We ran PBE+D3(BJ) on TiMo2NbS8 (space group P3m1) (-3% uniaxial strain along [1-100]) and found that its mean transverse strain is 0.673 %. We ran PET-MAD-S 1.6+D3(BJ) (machine-learned potential) on monoclinic YScSi₂O₇ (space group C2, No. 5) (+3.6% shear strain between [010] and [100]) and found that its energy relative to the unstrained cell is 2.942 meV/atom and its shear stress is 2.157 GPa. We ran r²SCAN on HfTiZr2O8 (space group P-1) and found that its computed smallest direct gap is 2.924 eV. We ran LDA on rhombohedral Pd₃Ni₄ (space group R3̄m, No. 166) (no spin) (remark: doubtful: it includes the strain energy of another functional's geometry) and found that its energy relative to the ferromagnetic start is 38.64 meV per Ni atom.